Within HSE06 at r²SCAN's lattice, a Ge_Si-C_Si pair in beta-Si3N4 (defect charge -2, C1 point symmetry) (remark: further local modes may be missing) is found to have a mean distance from C to 3 N neighbours (for the defect's C) of 1.492 Å.